| compound | symmetry | theory | incompressibility [GPa] | observed |
|---|---|---|---|---|
| LiNaTe | P4/nmm, No. 129 | PET-OMAD-S (machine-learned potential) | 24 | - |
| Au | Fm-3m | r²SCAN | 156 | bulk modulus = 167 GPa (fcc, commercial purity) |
| Bi4ZnCd | F222, No. 22 | PET-OMat-S (machine-learned potential) | 27 | - |
| TaTiC2 | P4/mmm, No. 123 | PBE | 291 | - |